formula & symmetry & method & V/N [A^3/atom] \\
\hline
Ni-Pt-Tl-Pb compound Ni$_{6}$Pt$_{24}$TlPb & P4/mmm & r²SCAN & 15 \\
MgLaKTeO$_{6}$ & P2$_{1}$/m & HSEsol & 12 \\
Sc$_{8}$C$_{3}$N$_{12}$ & P-31m & HSEsol & 12 \\
CsTa3O6 & #193 & r²SCAN & 17 \\